| Formula | Symmetry | Case | Functional | Result | experiment |
|---|---|---|---|---|---|
| Sn₂S₃Te | Ima2 | Sb_Sn (next to 4 S and 2 Te), substituted fraction x = 1/8 | PBE | lattice parameter a 7.864 angstrom; b lattice parameter 10.84 angstrom; c-axis lattice parameter 7.557 angstrom; doped-site bond distance d_avg, averaged over the 6 nearest neighbours 2.799 angstrom; per-atom volume change ΔV/V0 0.047 % | - |
| L10 NiPd | P4/mmm | - | PBEsol | lattice parameter a 2.664 angstrom; c-axis lattice parameter 3.555 angstrom; D_calc 10.87 g/cm^3; mean nearest-neighbor separation 2.590 angstrom; minimum atomic pair distance r_min 2.590 angstrom | - |
| rutile SnO₂ | P4₂/mnm | - | PBE | lattice parameter a 4.820 angstrom; c-axis lattice parameter 3.238 angstrom; D_calc 6.654 g/cm^3; mean nearest-neighbor separation 2.087 angstrom; minimum atomic pair distance r_min 2.087 angstrom | a = 4.734, c = 3.185 Å (rutile), density 6.9 g/cm³ (tetragonal) |
| Y3ScO6 | R3 | - | PBE | lattice parameter a 5.696 angstrom; c-axis lattice parameter 14.92 angstrom; D_calc 4.844 g/cm^3; mean nearest-neighbor separation 2.178 angstrom; Y–neighbour distance averaged over the 6 closest atoms 2.299 angstrom | - |
| pyrophanite (TiMnO₃) | - | In_Ti, substituted fraction x = 1/8 | PBEsol | lattice parameter a 5.108 angstrom; c-axis lattice parameter 14.06 angstrom; doped-site bond distance d_avg, averaged over the 6 nearest neighbours 2.164 angstrom; per-atom volume change ΔV/V0 0.998 % | - |
| tetragonal TiSrO₃ | I4/mcm | N_O (6-fold site), with 4.17% nitrogen | LDA | lattice parameter a 5.441 angstrom; c-axis lattice parameter 7.777 angstrom; doped-site bond distance d_avg, averaged over the 2 nearest neighbours 1.930 angstrom; per-atom volume change ΔV/V0 0.549 % | - |
| Pt₂SSe₂Te | Pm | As_Se (site 1 of 2), substituted fraction x = 1/8 | PBE+D3(BJ) | lattice parameter a 4.914 angstrom; b lattice parameter 3.795 angstrom; c-axis lattice parameter 6.565 angstrom; doped-site bond distance d_avg, averaged over the 3 nearest neighbours 2.544 angstrom; per-atom volume change ΔV/V0 -0.232 % | - |
| Al₂CuNi | P4/mmm | Pt_Cu, substituted fraction x = 1/8 | PBE | lattice parameter a 2.932 angstrom; c-axis lattice parameter 5.953 angstrom; doped-site bond distance d_avg, averaged over the 14 nearest neighbours 2.768 angstrom; per-atom volume change ΔV/V0 0.880 % | - |